Simulation summary

With DFT-HSE06, we obtain for the (101) surface plane of Mg₂CdZnS₄ (I-42m) (terminated by a half-occupied layer of S over Cd, from the bulk band edges) an ionization energy of 6.48 eV.
Calculations on the (010) surface plane of Ba₂CrO₄ (P2₁/c) (terminated by a half-occupied layer of Ba₂O₂ over Ba, pattern: 2 of 2 that end so, from the bulk band edges) with r2SCAN+U yield an ionization energy of 2.41 eV.
Calculations on the (20-1) surface of Ag2Al2Te3Se (C2) (ending in Te over Al, from the bulk band edges) with r2SCAN+rVV10 yield an ionization energy of 5.55 eV.
Calculations on the (103) surface plane of AgBS₂ (I-42d) (terminated by a half-occupied layer of S over Ag, from the bulk band edges) with DFT-HSE06 yield an ionization energy of 6.45 eV.
Calculations on the (110) surface of Sr3Al2As4 (C2/c) (ending in Sr over As, from the bulk band edges) with r2SCAN+rVV10 yield an ionization energy of 3.27 eV.
Calculations on the (110) surface plane of CuZn₂GaS₄ (I-42m) (terminated by Zn₂S₂ over CuGaS₂, from the bulk band edges) with DFT-r2SCAN yield an ionization energy of 5.65 eV.
Calculations on the (110) surface of SnGe3Te4 (Pmn21) (ending in half a plane of Te over Ge, from the bulk band edges) with r2SCAN+rVV10 yield an ionization energy of 4.53 eV.
Calculations on the (001) surface plane of MgGaVO₄ (Imma) (terminated by 2 O over 2 Mg, from the bulk band edges) with r2SCAN+U yield an ionization energy of 4.89 eV.
Calculations on the (010) surface plane of Zr₆O₁₁ (Pmm2) (terminated by Zr₃O₆ over Zr₃O₅, from the bulk band edges) with DFT-HSE06 yield an ionization energy of 2.94 eV.
Calculations on the (-111) surface plane of NdCuW₂O₈ (P-1) (terminated by O over O, from the bulk band edges) with DFT-HSE06 (remark: 4f levels left out) yield an ionization energy of 6.58 eV.
With r2SCAN+rVV10, we obtain for the (011) surface of CuHgSCl (Pmma) (ending in Cl over HgS2, from the bulk band edges) an ionization energy of 5.30 eV.
Calculations on the (100) surface plane of Sr₆Sc₂Al₄O₁₅ (C2) (terminated by Sr over O, from the bulk band edges) with DFT-HSE06 yield an ionization energy of 3.40 eV.
Calculations on the (0001) surface plane of Ba₂La₂CoTe₂O₁₂ (R-3) (terminated by Ba over 3 O, from the bulk band edges) with DFT-HSE06 yield an ionization energy of 4.78 eV.
Calculations on the (010) surface plane of wurtzite-stannite Cu₂MgSiS₄ (terminated by 2 S over 2 Cu, from the bulk band edges) with DFT-r2SCAN yield an ionization energy of 5.25 eV.
Calculations on the (100) surface of BaTb2S4 (Pnma) (ending in Ba over S, from the bulk band edges) with DFT-HSE06 (remark: 4f levels left out) yield an ionization energy of 4.85 eV.
Calculations on the (010) surface plane of YRhO₃ (Pnma) (terminated by a half-occupied layer of Rh over O, from the bulk band edges) with DFT-r2SCAN yield an ionization energy of 6.02 eV.